Simulation summary

- tetragonal LaIrSi$_{3}$ (I4mm): LDA (VWN) density of states N(E) averaged over approximately E$_{F}$ ± 0.2 eV 0.329 states/eV per atom
- ZrTi3O8 (P-4m2), -3.6% biaxial strain in the (110) plane, other dimensions held: rev-vdW-DF2 average electron effective mass 0.58 mₑ
- HfCoGa5 (P4/mmm), on the lattice of YCoGa5: DFT-PBEsol density of states N(E) averaged over approximately E$_{F}$ ± 0.2 eV 0.419 states/eV per atom
- orthorhombic Sn$_{5}$GeSi$_{4}$ (Imm2): DFT (LDA) (remark: doubtful: the gap is so narrow that the bands may be inverted) average electron effective mass 0.12 mₑ